Crystal  System  Theory  Remark  Harmonic wavenumber [cm-1]
alpha-cristobalite SiO<sub>2</sub> (101) surface carrying 4.9 × 10¹⁴ single silanols/cm²  band of the Mo-O stretch of O bonded to Mo and Si (mixed with the Si-O stretch of O bonded to Mo and Si; bend of OH bonded to Si; one mode per cell) at the reacting site after the step O-H* + MoCl5 → O-MoCl4* + HCl, 1.6 nm² cell  PBEsol  such values missed their lab check in r2SCAN+rVV10; the product may have lower forms  951